{"compound": "α-cristobalite SiO2(101) with 4.9 single silanols per nm²", "system": "reaction O-SiH2I* + H → O-SiH2* + HI (ligand's removal by a hydrogen atom; following O-H* + SiH2I2 → O-SiH2I* + HI; the grafted Si is bonded to one O of the surface), 1.63 nm² cell", "method": "r2SCAN+rVV10", "remark": "not checked against measurements", "energy of reaction ΔEr (reactants and products both separated) [eV]": 0.35}
{"compound": "alpha-Al2O3", "space_group": "R-3c", "system": "Li on Al's site, charge -2", "method": "GGA-PBEsol", "separation between the lithium atom and each of its 3 nearest oxygen atoms [Å]": 1.91, "longitudinal force constant ΦL(Li–O) for the 3 O atoms nearest to Li [eV/Å²]": 2.1, "lithium–oxygen separation for the 4th to 6th closest neighbouring oxygen atoms [Å]": 2.17, "bond-stretching force constant k between Li and its 4th through 6th closest O atoms [eV/Å²]": -0.6}
{"compound": "CH₃C(C)CHC(C)CH₂ adsorbed on O-precovered Ru(0001) with 3.9 O atoms per nm²", "system": "1.02 nm² cell", "method": "rev-vdW-DF2", "net QTAIM charge on the adsorbate [e]": -0.91, "adsorption-induced work function change [eV]": -0.78, "ω_max of the adsorbate (harmonic) [1/cm]": 3139}
{"compound": "amorphous InGaZnO₄ generated with a cooling rate of 270 K/ps", "system": "O atom (bonded to 2 In, 1 Ga and 1 Zn at 1.92 to 2.24 Å), defect-free, quenched sample 7", "method": "r2SCAN with semicore states", "remark": "such values missed their lab check; a learned potential made the glass", "¹⁷O quadrupole coupling C_Q (eQV_zz/h) [MHz]": 1.87}